With r2SCAN, we obtain for HfWMn (space group #74) a shear modulus of 87.7 GPa, an E-modulus of 227 GPa, a Poisson's coefficient ν of 0.29, a crystal density of 14 g cm⁻³, a bulk modulus of 181 GPa and an elastic anisotropy index Aᵁ of 0.20. With r2SCAN, we obtain for Fe4AlGe (space group #12) a shear modulus of 70.8 GPa, an E-modulus of 184 GPa, a Poisson's coefficient ν of 0.30, a crystal density of 7.20 g cm⁻³, a bulk modulus of 152 GPa and an elastic anisotropy index Aᵁ of 3.5. Calculations on MgSe2 (space group #58) with r2SCAN yield a shear modulus of 27.6 GPa, an E-modulus of 70.7 GPa, a Poisson's coefficient ν of 0.28, a crystal density of 4.34 g cm⁻³, a bulk modulus of 52.7 GPa and an elastic anisotropy index Aᵁ of 0.77. With r2SCAN, we obtain for LiLa2VO6 (space group P-1) a shear modulus of 44.2 GPa, an E-modulus of 116 GPa, a Poisson's coefficient ν of 0.31, a crystal density of 5.13 g cm⁻³, a bulk modulus of 102 GPa and an elastic anisotropy index Aᵁ of 0.55. Calculations on K2Ta4O11 (space group R-3c) with r2SCAN yield a shear modulus of 51.7 GPa, an E-modulus of 142 GPa, a Poisson's coefficient ν of 0.37, a crystal density of 7.71 g cm⁻³, a bulk modulus of 189 GPa and an elastic anisotropy index Aᵁ of 8.9. Calculations on YMg2Zn9 (space group #166) with r2SCAN yield a shear modulus of 45.3 GPa, an E-modulus of 115 GPa, a Poisson's coefficient ν of 0.27, a crystal density of 6.17 g cm⁻³, a bulk modulus of 82.8 GPa and an elastic anisotropy index Aᵁ of 0.62. Calculations on HoZnSn2 (space group #129) with r2SCAN yield a shear modulus of 35.2 GPa, an E-modulus of 90.3 GPa, a Poisson's coefficient ν of 0.28, a crystal density of 8.50 g cm⁻³, a bulk modulus of 68.3 GPa and an elastic anisotropy index Aᵁ of 0.32. Calculations on MnZr4(PO4)6 (space group R-3) with r2SCAN+U yield a shear modulus of 45.8 GPa, an E-modulus of 119 GPa, a Poisson's coefficient ν of 0.30, a crystal density of 3.30 g cm⁻³, a bulk modulus of 95.9 GPa and an elastic anisotropy index Aᵁ of 0.29. With r2SCAN, we obtain for LaIrZn (space group #62) a shear modulus of 29.1 GPa, an E-modulus of 79.7 GPa, a Poisson's coefficient ν of 0.37, a crystal density of 10.6 g cm⁻³, a bulk modulus of 102 GPa and an elastic anisotropy index Aᵁ of 0.33. With r2SCAN, we obtain for CoRhGa2 (space group #123) a shear modulus of 82.1 GPa, an E-modulus of 216 GPa, a Poisson's coefficient ν of 0.31, a crystal density of 9.88 g cm⁻³, a bulk modulus of 192 GPa and an elastic anisotropy index Aᵁ of 0.41. Calculations on Mg2Pt3Ga2 (space group #166) with r2SCAN yield a shear modulus of 63.1 GPa, an E-modulus of 164 GPa, a Poisson's coefficient ν of 0.30, a crystal density of 11.2 g cm⁻³, a bulk modulus of 131 GPa and an elastic anisotropy index Aᵁ of 0.21. Calculations on Ti3Ir5 (space group Cmmm) with r2SCAN yield a shear modulus of 136 GPa, an E-modulus of 349 GPa, a Poisson's coefficient ν of 0.29, a crystal density of 15.7 g cm⁻³, a bulk modulus of 276 GPa and an elastic anisotropy index Aᵁ of 0.38. With r2SCAN, we obtain for kuramite Cu3SnS4 a shear modulus of 29.5 GPa, an E-modulus of 78.9 GPa, a Poisson's coefficient ν of 0.34, a crystal density of 4.73 g cm⁻³, a bulk modulus of 80.8 GPa and an elastic anisotropy index Aᵁ of 1.0. Experiment gives it a density of 4.56 g/cm³ (kuramite). With r2SCAN, we obtain for Ti2MnIr (space group #225) a shear modulus of 114 GPa, an E-modulus of 293 GPa, a Poisson's coefficient ν of 0.28, a crystal density of 10.2 g cm⁻³, a bulk modulus of 226 GPa and an elastic anisotropy index Aᵁ of 0.31. Calculations on Ni5ZnS (space group #123) with r2SCAN yield a shear modulus of 85.2 GPa, an E-modulus of 223 GPa, a Poisson's coefficient ν of 0.31, a crystal density of 8.26 g cm⁻³, a bulk modulus of 193 GPa and an elastic anisotropy index Aᵁ of 0.22. Calculations on SrMn2S4 (space group #43) with r2SCAN yield a shear modulus of 20.7 GPa, an E-modulus of 54.6 GPa, a Poisson's coefficient ν of 0.32, a crystal density of 3.51 g cm⁻³, a bulk modulus of 49.7 GPa and an elastic anisotropy index Aᵁ of 0.40. With r2SCAN, we obtain for Rb2NaErF6 (space group #225) a shear modulus of 24.0 GPa, an E-modulus of 60.5 GPa, a Poisson's coefficient ν of 0.26, a crystal density of 4.66 g cm⁻³, a bulk modulus of 42.2 GPa and an elastic anisotropy index Aᵁ of 0.26. With r2SCAN, we obtain for ScRh6Al5 (space group #65) a shear modulus of 103 GPa, an E-modulus of 265 GPa, a Poisson's coefficient ν of 0.28, a crystal density of 8.04 g cm⁻³, a bulk modulus of 202 GPa and an elastic anisotropy index Aᵁ of 0.03. Calculations on RhIrAl2 (space group #225) with r2SCAN yield a shear modulus of 113 GPa, an E-modulus of 293 GPa, a Poisson's coefficient ν of 0.29, a crystal density of 10.9 g cm⁻³, a bulk modulus of 233 GPa and an elastic anisotropy index Aᵁ of 0.17. Calculations on GaIr2O6 (space group #150) with r2SCAN yield a shear modulus of 114 GPa, an E-modulus of 297 GPa, a Poisson's coefficient ν of 0.31, a crystal density of 9.95 g cm⁻³, a bulk modulus of 248 GPa and an elastic anisotropy index Aᵁ of 0.79. Calculations on C15H9N (space group #43) with r2SCAN+rVV10 yield a shear modulus of 6.8 GPa, an E-modulus of 17.8 GPa, a Poisson's coefficient ν of 0.31, a crystal density of 1.35 g cm⁻³, a bulk modulus of 10.8 GPa and an elastic anisotropy index Aᵁ of 18. Calculations on TiPd5Zn4 (space group #123) with r2SCAN yield a shear modulus of 59.4 GPa, an E-modulus of 159 GPa, a Poisson's coefficient ν of 0.34, a crystal density of 9.82 g cm⁻³, a bulk modulus of 162 GPa and an elastic anisotropy index Aᵁ of 1.2. With r2SCAN+U, we obtain for CoMn2TiO6 (space group R3) a shear modulus of 74.1 GPa, an E-modulus of 196 GPa, a Poisson's coefficient ν of 0.32, a crystal density of 5.03 g cm⁻³, a bulk modulus of 185 GPa and an elastic anisotropy index Aᵁ of 0.30. With r2SCAN, we obtain for Zr3CuAu2Al3 (space group #189) a shear modulus of 70.5 GPa, an E-modulus of 181 GPa, a Poisson's coefficient ν of 0.28, a crystal density of 8.36 g cm⁻³, a bulk modulus of 140 GPa and an elastic anisotropy index Aᵁ of 0.58.